compound & space group & case & theory & remark & result \\
\hline
an intermediate of the gas-phase oxidative addition Rh(EtCp) + H2S → RhH(EtCp)(SH) & - & triplet, with both the old and the new bonds & r²SCAN-D4//ωB97X-D3(BJ) & not checked against measurements & H(298 K) − ΣH(free reactants, 298 K) -126.1 kJ mol⁻¹ \\
anatase titanium(IV) oxide & I4$_{1}$/amd, No. 141 & Cr interstitial, in the lowest form on its migration path & hybrid DFT (HSE06) & a rival form or path lies close; the supercell may bias an open shell's anisotropy; not checked against measurements & minimum principal component of the elastic dipole tensor, charge state +3, Fermi level at the valence band maximum (positive for expansion) 12.3 eV; intermediate principal double-force moment of the defect (elastic dipole, positive = expansive), charge +3, Fermi level at the top of the valence band 18.7 eV; elastic dipole tensor, max. principal value (q = +3, E$_{F}$ at VBM, > 0 for expansion) 18.7 eV \\
wurtzite aluminium nitride & - & complex of a Hf-for-Al substitution and a Mg-for-Al substitution, charge 0 & DFT (r2SCAN) & such values missed their lab check, which had only other elements & initial-state E$_{B}$(defective) − E$_{B}$(pristine) for Al 2p, averaged over 2 atoms 2.7 Å from the defect center -0.07 eV; defect-induced change in the 2p binding energy of one aluminum atom 3.7 Å from the center of the defect (initial-state model, relative to the perfect crystal) 0.08 eV; initial-state E$_{B}$(defective) − E$_{B}$(pristine) for Al 2p, averaged over 2 atoms 4.1 Å from the defect center -0.29 eV; initial-state E$_{B}$(defective) − E$_{B}$(pristine) for Al 2p, averaged over 2 atoms 4.3 Å from the defect center -0.23 eV \\
dissociation of adsorbed CH$_{3}$OH to adsorbed CH$_{2}$OH and H on Rh(211) with 1.7 preadsorbed acetylacetonate ligands per nm² & - & 1.78 nm² cell, acac: acetylacetonate & optB88-vdW//rev-vdW-DF2 & the same calculation in rev-vdW-DF2 missed its lab check on clean surfaces' barriers; the barrier may be too high, as the path starts above the reactants' lowest state; any barrier to entering the layer is left out & E$_{a}$,app (from the gas-phase reactant) -0.31 eV \\
gas-phase ligand exchange between SiF$_{3}$CH$_{2}$CH$_{3}$ and Zn(C$_{2}$H$_{5}$)$_{2}$ to form SiF$_{2}$(CH$_{2}$CH$_{3}$)$_{2}$ and Zn(C$_{2}$H$_{5}$)F & - & - & PBE0-D3(BJ)//ωB97X-D3(BJ) & not checked against measurements & singlet TS enthalpy relative to isolated reactants (T = 298 K) 100.6 kJ mol⁻¹ \\
Ge dangling bond back-bonded to three Ge atoms near the GeO$_{2}$/Ge(001) interface & - & 1.5 Å into the Ge from interface 2, total charge 0, reaction: Ge-H + H′2 → Ge-H′ + HH′ & HSE06 + transition-state theory with a kT/h prefactor & one path at one site in one model; more than one step, with one saddle converged; not checked against measurements & log₁₀ of the forward reaction rate (s⁻¹) including zero-point energy at 125 °C -11.1; log₁₀ of the forward reaction rate (s⁻¹) including zero-point energy at 400 °C -1.0; zero-point-corrected log10 of the reverse reaction rate in s⁻¹ at 125 °C -10.9; zero-point-corrected log10 of the reverse reaction rate in s⁻¹ at 400 °C -0.9 \\
4H-SiC(0001), with one OH on each top Si atom & - & reaction O-H* + InMe3 → O-InMe2* + CH4 (first ligand exchange), 0.98 nm² cell & transition-state theory on HSE06-D3(BJ)//r²SCAN+rVV10 & r2SCAN+rVV10 missed its lab check on barriers; on the hexagonally stacked one of this polytype's two terraces & log10(k/s⁻¹) from the adsorbed state at 300 °C 7.8; log10(k/s⁻¹) from the adsorbed state at 400 °C 8.5 \\
dissociation of adsorbed NH$_{3}$ into adsorbed NH$_{2}$ and H on Mo(110) at an EtCp precoverage of 2.3 nm⁻² & - & 1.75 nm² cell & r²SCAN+rVV10//rev-vdW-DF2 & the same calculation in rev-vdW-DF2 missed its lab check on clean surfaces' barriers; the clean surface's cell may differ in width & change in transition-state energy from the clean surface, with both energies relative to the gas 0.42 eV \\
Al$_{7}$BN$_{8}$ & Cm, No. 8 & Ag-for-B substitution, an ordered alloy, with the pure elements as reservoirs & hybrid DFT (HSE06) & not checked against measurements & E$_{form}$ (E$_{F}$ at midgap) 3.27 eV; ground-state defect charge for E$_{F}$ − E$_{V}$ = E$_{g}$/2 -2 e; defect formation energy ΔH$_{D}$,q (q = +1, E$_{F}$ = E$_{V}$) 4.72 eV; defect formation energy ΔH$_{D}$,q (q = 0, E$_{F}$ = E$_{V}$) 5.28 eV; defect formation energy ΔH$_{D}$,q (q = -1, E$_{F}$ = E$_{V}$) 6.39 eV; defect formation energy ΔH$_{D}$,q (q = -2, E$_{F}$ = E$_{V}$) 8.31 eV \\
Rh(CH$_{2}$CHCH$_{2}$)(CO)$_{2}$* dissociating into Rh(CO)$_{2}$* and CH$_{2}$CHCH$_{2}$* on Si-terminated RhSi (MnP type) (011) (indexed with b < a < c) precovered with 12.6 Si per square nanometre & - & 1.58 nm² cell & optB88-vdW//rev-vdW-DF2 & the same calculation in rev-vdW-DF2 missed its lab check on clean surfaces' barriers; an adsorbed state may be short-lived; the search may have missed a lower arrangement of the layer & intrinsic activation energy of the surface step, from the adsorbed reactant 0.19 eV \\
WC (tungsten monocarbide) & P-6m2, No. 187 & S interstitial, another low site, S takes a site of C and pushes that atom out, S next to 6 W and 9 C, host C displaced off the lattice sites, 0.05 Å from the nearest ideal C site & DFT (r2SCAN) & - & nearest S–W separation 2.32 Å; nearest S–C separation 2.87 Å \\
N$_{2}$O on the pristine bixbyite Y$_{2}$O$_{3}$ (111) surface & - & coverage 0.52 per nm², intact & RPBE-D3//r²SCAN+rVV10 & - & adsorption energy, defined as E(adsorbate/surface) − E(surface) − E(free adsorbate) -0.38 eV \\
CH$_{3}$O* → CH$_{3}$* + O* on Al/Cu-terminated η2-CuAl(001) (axes b < c < a) & - & - & harmonic transition-state theory on r²SCAN+rVV10//rev-vdW-DF2 & the same calculation in rev-vdW-DF2 missed its lab check on barriers & log10(k$_{f}$/s⁻¹) at 200 °C -1.3; log10(k$_{f}$/s⁻¹) at 300 °C 1.5; log10(k$_{f}$/s⁻¹) at 400 °C 3.5; 300 °C reverse rate constant per site at unit coverages, log10(k/s⁻¹) -7.1 \\
Mo migration along the hcp Ru (20-21)[1-210] symmetric tilt GB & - & - & DFT (r2SCAN) & this method missed its lab check & energy of the segregated solute minus that at its most stable site in bulk Ru -0.21 eV \\
previously adsorbate-free (110) face of rutile-structure GeO$_{2}$ loaded with 3.7 HF per square nanometer & - & 1.07 nm² cell & r²SCAN+rVV10 & from a provisional projection; sensitive to the slab's thickness & back-bond strength as mean ICOHP before modification, Ge–O bonds that stay intact at surface Ge bonding to 1 added F -6.25 eV; mean ICOHP per intact Ge–O back bond in the modified surface, surface Ge carrying 1 added F -5.54 eV \\
α-cristobalite SiO$_{2}$(101) with 4.9 NH$_{2}$ per nm² & - & etch step (*O)3Si(NH2) + HCl(g) → (*O)3SiCl + NH3(g) (HCl replacing NH2), 1.63 nm² cell & transition-state theory on RPBE//r²SCAN+rVV10 & r2SCAN+rVV10 missed its lab check on barriers; a higher saddle may lie on the way; a lower path may exist; a proton is already shared or passed in the adsorbed state; the saddle covers only a later part of the step; the surface is metastable, as it has a lower form & log10(k/s⁻¹) for barrier crossing from the adsorbed state at 25 °C -10.2; log10(k/s⁻¹) for barrier crossing from the adsorbed state at 250 °C -0.1 \\
Re (rhenium) & P6$_{3}$/mmc, No. 194 & free-standing (10-10) slab, 1.19 nm thick,, 10 atomic layers, both faces Re-terminated and cut 0.80 Å above the next layer & PBEsol on rescaled r²SCAN geometries & this method missed its lab check on elements' work functions & Φ 4.80 eV \\
freestanding (-111)-oriented monoclinic ZrO$_{2}$ (P21/c) thin film with a thickness of 6 cation layers & - & with 2 H2O taken up on each face, doped with 2 La for Zr and 1 O vacancy per 44 Å² cell, dopants in the second cation layer & r²SCAN+rVV10 & this method missed its lab check & segregation energy E$_{seg}$ relative to the centre of the film (negative if favourable) -0.170 eV per La \\
GaN (wurtzite), In content 8.33% of cation sites & - & (0001) film at -3% biaxial strain, one quasi-random Ga44In4N48 cell, uniform polarization reversal through the layered hexagonal structure & DFT (LDA) & not checked against measurements & barrier height for polarization switching 686.9 meV per formula unit; energy difference between the reversed and initial states at fixed dopant positions 0.0 meV per formula unit; P$_{sp}$ (half the switching charge along c) 147.3 μC cm⁻² \\
N replacing O, plus added F, near the interface of an amorphous HfO$_{2}$ layer on amorphous In$_{2}$O$_{3}$ & - & 2.3 Å into the amorphous In2O3 from interface 1 & TASK & one site in one model; includes a wider rearrangement of the stack; the same calculation in HSE06 missed its lab check & (+4/+3) charge transition level above the a-In$_{2}$O$_{3}$ VBM 1.00 eV \\
Cu(Me-amd) adsorbed on Al/Cu-terminated θ-CuAl2(101) & - & Me-amd: N,N'-dimethylacetamidinate & rev-vdW-DF2 & this method missed its lab check & energy of adsorption (negative = exothermic) -4.76 eV; ΔE$_{f}$ [Cu(s), CH$_{4}$(g), NH$_{3}$(g), H$_{2}$(g) reference] 2.74 eV \\
aqueous oxidation of the Si-Si bond of SiF-Si at a corner of a ten-atom cage cut from silicon and capped with H, as on a (111) face (a cluster model of silicon) by peracetic acid with HF & - & 3 further explicit waters, etchant at 1 mol/L, its parts already together, multistep oxidation & ωB97M-V/SMD//B3LYP-D4 & this method missed its lab check & Gibbs energy of activation at 25 °C taken as the largest increase from the reactants or any preceding minimum 85.7 kJ mol⁻¹; log10(k$_{Eyring}$/s⁻¹) per bond at 25 °C with 1 mol/L pre-associated etchant -2.2 \\
one sulfur atom introduced into the amorphous TiSi structure & - & in one cell, at the most stable site, with nearby atoms Ti 2.36, Ti 2.39, Ti 2.41, Ti 2.43, Ti 2.50 Å away, without zero-point energy & PBEsol on rescaled r²SCAN geometries & not checked against measurements; a site's energy may be too low, if the glass itself settled; a most stable site has a host atom moved to another place, and a lower one may have been missed; a learned potential made the glass & solution energy E$_{sol}$ at the lowest-energy site (per atom, referenced to triplet S$_{2}$ gas) -2.61 eV \\
Ti(0001) slab with a single Ga-for-Ti substitution at 2.2 Å depth & - & - & BEEF-vdW on rescaled rev-vdW-DF2 geometries & the same calculation in rev-vdW-DF2 missed its lab check on pure metals; magnetic, but relaxed without spin & E$_{form}$(Ga_Ti) with respect to GaH$_{3}$(g) − 3/2 H$_{2}$(g) and solid Ti -2.25 eV; segregation energy relative to the equivalent site 4.5 Å below the surface (negative if this site is favored) 0.21 eV \\
a-Ga-Zn-O (Ga:Zn = 1:5) containing an O_i defect & - & mean over sites & DD-PBE0 + transition-state theory with r²SCAN prefactors & a learned potential made the glass; not checked against measurements; it may sooner change its charge at most sites; a lower hop is often missed & log10 ν for the lowest-barrier O–O bond handover to another pair of O, ν in s⁻¹, q = 0, at 100 °C -8.1; log10 ν for the lowest-barrier O–O bond handover to another pair of O, ν in s⁻¹, q = 0, at 250 °C -2.0; log10 ν for the lowest-barrier O–O bond handover to another pair of O, ν in s⁻¹, q = 0, at 400 °C 1.4 \\
diamond cubic Si & Fd-3m & Sn on Si's site next to interstitial C, net spin 1 μB at charge +1 and 0 μB at charge 0 & HISS & - & offset ΔQ of the potential energy curve minima for charge states +1 and 0 1.01 amu^½ Å; peak atomic displacement for the +1/0 charge-state pair 0.10 Å \\
a-InGaZnO$_{4}$ & - & reaction Ga-O + NH3 → Ga-NH2 + H-O of one molecule with one Ga-O bond, at one 2 Å bond picked for a low transition state, with the attacked Ga bonded to 5 O, and the leaving O to 2 Ga and 2 In at angles of 93°, 100° and 121° to the bond & PBE0-D3(BJ) on r²SCAN+rVV10 geometries & barely checked against measurements; a learned potential made the glass; other bonds change too; probably about 0.2 eV too low, to judge by coupled cluster on molecules; the search is unsure in glasses with a metal; includes the molecule's move from another atom, where it may react more easily; the attacked bond doesn't fully break & E$_{act}$ with respect to the molecule's most favorable state next to the bond 1.15 eV \\
reaction Ti(N(CH3)2)2Cl2* → Ti(CH3NCH2)(N(CH3)2)Cl2* + H* on Si-terminated C54-TiSi2(111) precovered with 8.8 Si per nm² & - & 1.36 nm² cell & harmonic transition-state theory on r²SCAN+rVV10//rev-vdW-DF2 & the same calculation in rev-vdW-DF2 missed its lab check on clean surfaces' barriers; may be too fast, as any rise to the separated fragments isn't counted & log10(k$_{f}$/s⁻¹) at 200 °C 3.8; log10(k$_{f}$/s⁻¹) at 300 °C 5.5; log10(k$_{f}$/s⁻¹) at 400 °C 6.8; base-10 logarithm of the reactive sticking coefficient at 300 °C -5.6 \\
borophosphosilicate glass with three B and two P to 14 Si (modelled as Si28B6P4O75) & - & reaction B-O + CH3OH → B-OCH3 + H-O of one molecule with one B-O bond, lowest found in a search over such bonds & r²SCAN on r²SCAN+rVV10 geometries & the same calculation in r2SCAN+rVV10 missed its lab check on reaction energies; the glass is a bond-switching model & ΔE$_{r}$ with respect to the isolated gas molecule and the empty glass host (exothermic if < 0) -0.55 eV \\
a-HfAl$_{2}$O$_{5}$ & - & reaction Hf-O + NH3 → Hf-NH2 + H-O of one molecule with one Hf-O bond, at one 1.96 Å bond picked for a low product, with the attacked Hf bonded to 6 O, and the leaving O to 2 Hf at an angle of 139° to the bond & r²SCAN on r²SCAN+rVV10 geometries & the same calculation in r2SCAN+rVV10 missed its lab check on reaction energies; a learned potential made the glass; other bonds change too; the search is unsure in glasses with a metal & ΔE$_{r}$ with respect to the isolated gas molecule and the empty glass host (exothermic if < 0) -0.20 eV \\
reaction AlH3(N(CH3)3)* → AlH3* + N(CH3)3* on Al/Co-terminated CoAl(110) precovered with 3.3 CH2CHCH2 per nm² & - & 0.91 nm² cell & RPBE//rev-vdW-DF2 & only an estimate, as no saddle converged; the top lies below the separated reactants or products & intrinsic activation energy of the surface step, from the adsorbed reactant -0.04 eV; E$_{a}$,app (from the gas-phase reactant) -1.36 eV \\
gaseous GeCl4(NHMe2) & - & name: tetrachloro(dimethylamine)germanium & G0W0@ωB97X-D3(BJ)//ωB97X-D3(BJ) & not checked against measurements & ionisation energy of occupied level 14, counted from the highest, degenerate levels grouped 22.4 eV; ionisation energy of occupied level 15, counted from the highest, degenerate levels grouped 24.0 eV; ionisation energy of occupied level 16, counted from the highest, degenerate levels grouped 24.0 eV; ionisation energy of occupied level 17, counted from the highest, degenerate levels grouped 25.0 eV; ionisation energy of occupied level 18, counted from the highest, degenerate levels grouped 25.9 eV; ionisation energy of occupied level 19, counted from the highest, degenerate levels grouped 30.0 eV \\